Computed values

Q: What does PBE0-D3(BJ)//ωB97X-D3(BJ) give for the precursor complex for the gas-phase reaction between HfCl$_{4}$ and Si(O)(OSiH$_{3}$)$_{2}$ giving Hf(OSiCl(OSiH$_{3}$)$_{2}$)Cl$_{3}$ (singlet; second reactant: a molecular model of a silanone, which is an Si=O; surface modeled: silica) (remark: not checked against measurements)?
A: The enthalpy at 298 K relative to the separated reactants is -97.2 kJ/mol.

Task: estimate the PW6B95-D3(BJ)//ωB97X-D3(BJ) result for the initial complex of AlCl3 with AlH(CH3)2 on the gas-phase ligand-exchange pathway to AlHCl2 + Al(CH3)2Cl (in the singlet electronic state) (remark: not checked against measurements).
Answer: enthalpy at 298 K relative to the separated reactants -124.2 kJ/mol

Task: estimate the PBE0-D3(BJ)//ωB97X-D3(BJ) result for the product complex of the gas-phase silylation Cu(P(CH3)3)Cp + SiH4 → Cu(P(CH3)3)(SiH3) + CpH (singlet) (remark: not checked against measurements).
Answer: enthalpy at 298 K relative to the separated reactants 16.8 kJ/mol

Task: estimate the r2SCAN-D4//ωB97X-D3(BJ) result for an intermediate of the gas-phase protolysis Ti(N(CH3)2)3Cp + HCl → Ti(N(CH3)2)2CpCl + HN(CH3)2 (singlet, whose only reacting bonds are the old Ti-N and the new H-N, off the path) (remark: not checked against measurements).
Answer: enthalpy at 298 K relative to the separated reactants -79.9 kJ/mol

Q: What does r2SCAN-D4//ωB97X-D3(BJ) give for the product complex of the gas-phase ligand exchange WOCl4 + Al(C2H5)3 → WO(C2H5)Cl3 + Al(C2H5)2Cl (singlet) (remark: not checked against measurements)?
A: The enthalpy at 298 K relative to the separated reactants is -149.7 kJ/mol.

Task: estimate the PBE0-D3(BJ)//ωB97X-D3(BJ) result for the reactant complex of the gas-phase reaction Ti(N(CH3)2)4 + Si(OH)(NH2)3 → Ti(OSi(NH2)3)(N(CH3)2)3 + HN(CH3)2 (singlet; second reactant: a molecular model of a silanol on nitride; surface modeled: silicon nitride) (remark: not checked against measurements).
Answer: enthalpy at 298 K relative to the separated reactants -38.4 kJ/mol

Q: What does PW6B95-D3(BJ)//ωB97X-D3(BJ) give for the reactant complex of the gas-phase reaction HfCpCl3 + Si(OOH)(OSiH3)3 → Hf(OOSi(OSiH3)3)CpCl2 + HCl (singlet; second reactant: a molecular model of a hydroperoxide; surface modeled: silica) (remark: not checked against measurements)?
A: The enthalpy at 298 K relative to the separated reactants is -67.8 kJ/mol.

Task: estimate the r2SCAN-D4//ωB97X-D3(BJ) result for the reactant complex (RC) of the protolysis MoO$_{2}$F$_{2}$(g) + N$_{2}$H$_{4}$(g) → MoO$_{2}$(NH$_{2}$NH)F(g) + HF(g) (singlet) (remark: not checked against measurements).
Answer: enthalpy at 298 K relative to the separated reactants -103.0 kJ/mol

Q: What does r2SCAN-D4//ωB97X-D3(BJ) give for a ligand-exchange intermediate for CuI(g) + Al(CH$_{3}$)$_{3}$(g) → Cu(CH$_{3}$)(g) + Al(CH$_{3}$)$_{2}$I(g) (singlet, with both the old and the new bonds) (remark: not checked against measurements)?
A: The enthalpy at 298 K relative to the separated reactants is -154.5 kJ/mol.

Q: What does PBE0-D3(BJ)//ωB97X-D3(BJ) give for the reactant complex of the gas-phase abstraction YCl3 + H → YCl2 + HCl (doublet) (remark: not checked against measurements)?
A: The enthalpy at 298 K relative to the separated reactants is -19.2 kJ/mol.

Task: estimate the PBE0-D3(BJ)//ωB97X-D3(BJ) result for the pre-reactive complex for the oxidative addition reaction Ru(CH$_{2}$CHCHCH$_{2}$)(CO)$_{2}$ + HCl → RuH(CH$_{2}$CHCHCH$_{2}$)Cl(CO)$_{2}$ in the gas phase (singlet) (remark: not checked against measurements).
Answer: enthalpy at 298 K relative to the separated reactants -40.1 kJ/mol

Q: What does ωB97M-V//ωB97X-D3(BJ) give for the product-side complex on the gas-phase ligand-exchange pathway from MoO$_{2}$I$_{2}$ + Si$_{2}$H$_{6}$ to MoH(O)$_{2}$I + SiH$_{3}$SiH$_{2}$I (singlet) (remark: not checked against measurements)?
A: The enthalpy at 298 K relative to the separated reactants is 34.9 kJ/mol.